Calculated properties

HfTiCl8 (P2) | PBE+D3(BJ) | E$_f$ -1.82 eV per atom
Ge$_3$PtSSe$_3$ (R3m) | DFT-r2SCAN (remark: doubtful: it includes the strain energy of another functional's geometry) | E$_f$ -0.07 eV per atom
O$_2$Si (P6$_2$22) | PBE+D3 | E$_f$ -2.76 eV per atom [experimental value: O2Si (amorphous, vitreous): formation enthalpy = -903.49 kJ/mol (298 K)]
InN$_7$Sc$_6$ (R-3m) | DFT-PBEsol | E$_f$ -1.77 eV per atom
Hf$_2$NbO$_8$Zr (Pmm2) | DFT-PBE | E$_f$ -3.12 eV per atom
PtCo3GeSi3 (R3) | DFT-PBEsol | E$_f$ -0.51 eV per atom
AgCrSe$_4$Zr (P2/m) | DFT-PBE | E$_f$ -0.77 eV per atom
L10 CoPd, ferromagnetic | DFT-PBEsol (remark: doubtful: it includes the strain energy of another functional's geometry) | E$_f$ 0.11 eV per atom
cubic CaO$_3$Ti | DFT-PBE | E$_f$ -3.08 eV per atom [experimental value: CaO3Ti (Pnma): formation enthalpy = -1660.6 kJ/mol (298 K)]
InO$_2$S$_2$Ta (Cmmm) | LAK (remark: doubtful: it includes the strain energy of another functional's geometry) | E$_f$ -1.72 eV per atom
PtPdVSi (Pmc21) | DFT-PBE (remark: doubtful: it includes the strain energy of another functional's geometry) | E$_f$ -0.34 eV per atom
Mg2TiSiO6 (Cm) | vdW-DF-cx (remark: doubtful: it includes the strain energy of another functional's geometry) | E$_f$ -2.93 eV per atom
HfMoTi2O8 (Pmmm) | DFT-r2SCAN | E$_f$ -3.11 eV per atom
Al$_3$CoCu$_2$ (Fmm2) | DFT-PBE (remark: doubtful: it includes the strain energy of another functional's geometry) | E$_f$ -0.09 eV per atom
TaNb2CN2 (Immm) | DFT-PBE (remark: doubtful: it includes the strain energy of another functional's geometry) | E$_f$ -1.00 eV per atom
KNbO$_6$SrZr (F-43m) | optB88-vdW | E$_f$ -3.33 eV per atom
ordered CrP$_{0.5}$As$_{0.5}$ (Pmn2$_1$) | DFT-PBE | E$_f$ -0.33 eV per atom
Bi$_4$PbTe$_7$ (P-3m1) | MACE-MPA-0 (machine-learned potential) (remark: doubtful: it includes the strain energy of another functional's geometry) | E$_f$ -0.29 eV per atom [experimental value: formation enthalpy = -253 kJ/mol (298 K)]
La$_2$Na$_2$O$_{10}$Si$_3$ (I4/mmm) | SevenNet-l3i5+D3(BJ) (machine-learned potential) | E$_f$ -2.82 eV per atom
HfO$_6$SnSr$_2$ (P4/mmm) | MACE-MPA-0 (machine-learned potential) | E$_f$ -2.93 eV per atom
Cr$_2$O$_6$SnSr (Amm2) | PBE+U | E$_f$ -2.23 eV per atom
AuNi$_2$Sn (F-43m) | DFT-PBE | E$_f$ 0.03 eV per atom
InGaAlSb3 (Cm) | DFT-PBE | E$_f$ -0.13 eV per atom
B$_5$GaP$_6$ (Cm) | PET-OMAD-S (machine-learned potential) | E$_f$ -0.31 eV per atom